Computed values

formula; symmetry; system; method; remark; result
cobalt disilicide (CoSi2); Fm-3m; unsupported Ø 1.64 nm nanowire with [100] axial orientation, made, 90-atom Co30Si60 repeat unit; PBEsol on rescaled r²SCAN geometries; partly reconstructed from the ideal cut; density of states at the Fermi level 0.428 states/(eV atom)
a-InZnO (In:Zn = 1:3); -; "O atom (of a hydroxyl; neighbours Zn at 1.95 Å (which has 4 O), Zn at 1.98 Å (4 O), In at 2.28 Å (4 O); H at 1.030 Å; 1.03 Å from the defect) at interstitial H (charge -1; as a hydroxyl; nearest metals Zn at 2.3 Å, Zn at 2.3 Å, Zn at 2.4 Å, Zn at 2.5 Å and Zn at 2.7 Å)"; HSE06 ΔSCF on r²SCAN geometries; "a learned potential made the glass; it may ionize in a larger cell; metals trap two of the electrons, and in HSE06 such forms are almost never as stable as charge +1; includes a lasting rearrangement of the glass; without the cell's charged background, about 0.2 eV higher per unit of positive charge"; core-level O 1s binding-energy shift (relative to its element's mean in the defect-free film) 0.54 eV
gaseous Zr(CF3)Cl3; -; -; PBE0-D3(BJ); -; "dipole moment 1.82 D; HOMO energy -8.95 eV; computed HOMO-LUMO gap 5.84 eV; zero-point energy 43.2 kJ/mol; standard entropy at 298 K 438 J/(mol K); harmonic wavenumber of the strongest infrared band 1086 cm-1"
amorphous SiO2 surface with 4.1 OH nm⁻²; -; "etch step (*O)2SiF2 + H2O(g) → (*O)SiF2(OH) + *OH (H2O breaking the Si-O back bond; once the site has reacted with 1 HF), Si site with initial d(Si–F) = 1.57, 1.57 Å and d(Si–O) = 1.61, 1.61 Å, 1.45 nm² supercell"; r²SCAN+rVV10; "this method missed its lab check on barriers; a higher saddle may lie on the way; one patch of a glass that a learned potential made; one site of one small amorphous model; the surface is metastable, as it has a lower form"; "activation barrier (from the adsorbed state) 1.59 eV; transition-state energy (relative to the separated reactants) 0.79 eV; reverse barrier 1.20 eV"
YAl3N4; Cm; S on N's site, an ordered alloy, on the 2a site with 4 Al neighbours at a mean 2.02 Å; r²SCAN with HSE06 band edges + a hydrogenic model with r²SCAN's band mass; "the host's gap may be too narrow; this method missed its lab check"; "transition level above valence band (+1/0) 3.67 eV; transition level below conduction band (+1/0) 0.04 eV"
Pbca ZrO2 with 3.12% Ge cation-site substitution and 1.56% uncompensated O-site vacancies; -; fully relaxed, single Zr31GeO63 SQS; DFT-LDA; not checked against measurements; energy relative to the polar Pca21 phase -6.9 meV per formula unit
Mn substituting for Ir at the Σ3 (111)[1-10] symmetric tilt grain boundary in IrAl with the CsCl structure; -; solute coverage of one atom per 0.62 nm²; DFT (PBEsol); not checked against measurements; segregation energy from a substitutional site in bulk IrAl (negative if bound) (most stable site) 0.80 eV
baddeleyite-type hafnium(IV) oxide; -; fluorine–fluorine complex (F_{O}–F_{O}), most stable geometry for each charge state; HSE06 hybrid DFT; not checked against measurements; "relaxation volume (charge -1, Fermi level at the valence band top) -1.2 Å³; relaxation volume (charge -1, Fermi level at the conduction band bottom) -1.3 Å³"
thermal ALD of Al3Sc on Al/Sc-terminated Al3Sc(111) from ScCp2Cl, then AlH(CH3)2; -; doses: 10 Pa for 2 s then 100 Pa for 10 s, with 5 s purges; a mean-field microkinetic model on RPBE//rev-vdW-DF2 (worse than guessing on published processes); "this model missed its lab check; the model has no sink for the precursor's carbon, so any that stays limits growth; no growth of Al3Sc; that may be false, as this functional puts deposition too far uphill"; "net Al growth per cycle (100 °C) 0.00 atoms/nm²; net Sc growth per cycle (100 °C) 0.00 atoms/nm²"
(10-14) NiCl2; -; reaction Ni* + 2 Cl* + HNMe2(g) → Ni vacancy + NiCl(NMe2)(g) + HCl(g) at a top Ni atom (originally bonded to 5 Cl), surface unit cell of 1.44 nm²; r²SCAN+rVV10; this method missed its lab check on which materials etch; overall reaction energy per atom removed 4.09 eV
gallium monoarsenide (GaAs); F-43m; interstitial Li at the (111) extrinsic stacking fault, net charge +1 e; PBEsol on rescaled r²SCAN geometries (VASP); "not checked against measurements; uncertain by about 0.005 eV from the potential step across the fault"; segregation energy (on the lowest site in or beside the fault, negative if bound, from the side of the polar fault on which the guest's energy is lower) -0.022 eV
reaction Ti(N(CH3)2)Cl2* → Ti(N(CH3)2)Cl* + Cl* on N/Ti-terminated TiN(100); -; -; harmonic transition-state theory on r²SCAN+rVV10//rev-vdW-DF2; the same calculation in rev-vdW-DF2 missed its lab check on barriers; "log10 of the forward rate constant in s⁻¹ (200 °C) 2.8; log10 of the forward rate constant in s⁻¹ (300 °C) 4.6; log10 of the forward rate constant in s⁻¹ (400 °C) 5.8; log10 of the backward rate constant in s⁻¹ (300 °C, per site at unit coverages) 9.4"